compound, symmetry, system, theory, result
Cs₃Cl₂Br, "P6̄m2, hexagonal", +1.6% uniaxial strain parallel to [0001], LDA, calculated smallest direct gap 4.111 eV
Ga2Al2NP3, P3m1, -, HSE06, calculated smallest direct gap 0.918 eV
X2-Sc₂SiO₅, -, -, HSE06, calculated smallest direct gap 6.407 eV
SnTi₂ZrS₈, "P3m1, trigonal", -, SCAN0, calculated smallest direct gap 2.276 eV
B₂Al₃InN₆, "P1, triclinic", -, HSE06, calculated smallest direct gap 4.244 eV; median energy of the optical transitions 9.640 eV
SnGeSi₃, "Imm2, orthorhombic", -, r²SCAN, calculated smallest direct gap 0.815 eV
NaRhSe2, R-3m, -, DD-r2SCANH, calculated smallest direct gap 1.464 eV
TiCaP₂O₈, "C2/m, monoclinic", +2.4% (100) biaxial strain, r²SCAN, calculated smallest direct gap 2.756 eV
PdTa2O6, P-421m, -, HSE06, calculated smallest direct gap 1.688 eV
C4Br4S3, P-1, -, rVV10, calculated smallest direct gap 1.104 eV
Ca5Bi2O2, P4/mmm, +1.2% biaxial strain in the (001) plane, evGW0@r2SCAN, calculated smallest direct gap 2.229 eV; median energy of the optical transitions 5.314 eV
CO2, P6222, -, M06, calculated smallest direct gap 9.726 eV